Calculated properties

The point defect B_i in monoclinic HfO2 (P21/c, No. 14) (charge +2, spin 1/2, about C1 symmetry, nucleus: Hf with 7 O at 2.01 to 2.32 Å, 4.5 Å from the atom with the most spin) was studied in HSE06 hybrid DFT (remark: this charge is never the stable one; the isotropic part lacks core polarization), where its isotropic hyperfine coupling constant of ¹⁷⁷Hf equals 24.9 MHz and its dipolar ¹⁷⁷Hf hyperfine coupling constant T (A∥ = a_iso + 2T) equals 1.07 MHz.
The point defect V_Si in HfO4Si (I41/amd, No. 141) (charge +1, spin 3/2, about Cs symmetry, nucleus: Hf with 8 O at 2.11 to 2.22 Å, 4.63 Å from the atom with the most spin) was studied in PBEsol on HSE06 geometries (remark: this charge is never the stable one; a lower, rearranged state exists; the state is in doubt; the ground state is unsure; the isotropic part lacks core polarization), where its isotropic hyperfine coupling constant of ¹⁷⁷Hf equals -4.35 MHz and its dipolar ¹⁷⁷Hf hyperfine coupling constant T (A∥ = a_iso + 2T) equals -0.24 MHz.
Within r²SCAN on HSE06 geometries, the V_O–V_O complex in ordered Hf0.5Zr0.5O2 (Pc, No. 7) (polar orthorhombic phase, Hf and Zr in alternate (001) planes, charge +1, spin 1/2, on the O site with 1 Hf and 2 Zr at a mean 2.11 Å and the O site with 2 Hf and 2 Zr at a mean 2.19 Å, about C1 symmetry, nucleus: Hf with 7 O at 2.04 to 2.26 Å, 6.5 Å from the atom with the most spin) (remark: the isotropic part lacks core polarization) is found to have an isotropic hyperfine coupling constant of ¹⁷⁷Hf of 10.6 MHz and a dipolar ¹⁷⁷Hf hyperfine coupling constant T (A∥ = a_iso + 2T) of 0.34 MHz.